Computed values

Task: estimate the optB88-vdW//rev-vdW-DF2 result for the reaction HCOOH* → HCOO* + H* on Ru(0001) precovered with 2.5 acac per nm² (1.59 nm² cell, acac: acetylacetonate) (remark: the same calculation in rev-vdW-DF2 missed its lab check on clean surfaces' barriers; the clean surface's cell may differ in width).
Answer: change in transition-state energy from the clean surface, with both energies relative to the gas 0.08 eV

Task: estimate the RPBE//rev-vdW-DF2 result for CH$_{3}$CH$_{2}$OH* dissociating into CH$_{3}$CH$_{2}$O* and H* on Mo (110) precovered with 1.1 methylbenzene per square nanometre (slab area 1.75 × 10⁻¹⁴ cm² per cell) (remark: the clean surface's cell may differ in width).
Answer: change in transition-state energy from the clean surface, with both energies relative to the gas 0.10 eV

Q: What does r²SCAN+rVV10//rev-vdW-DF2 give for Ir(hfac)(CO)$_{2}$* → Ir(hfac)(CO)* + CO* on Ir(111) with 7.4 Si atoms nm⁻² preadsorbed (1.61 nm² cell, hfac: hexafluoroacetylacetonate) (remark: the same calculation in rev-vdW-DF2 missed its lab check on clean surfaces' barriers; the barrier may be too high, as the path starts above the reactants' lowest state; it binds differently on the clean surface)?
A: The change in transition-state energy from the clean surface, with both energies relative to the gas is 0.83 eV.

Q: What does r²SCAN+rVV10//rev-vdW-DF2 give for H$_{2}$O$_{2}$* → 2 OH* on CO-precovered Rh(111) (9.9 CO/nm²) (slab area 1.01 × 10⁻¹⁴ cm² per cell) (remark: the same calculation in rev-vdW-DF2 missed its lab check on clean surfaces' barriers; the slab's lower magnetic state isn't used; the clean surface's value is doubtful)?
A: The change in transition-state energy from the clean surface, with both energies relative to the gas is -0.08 eV.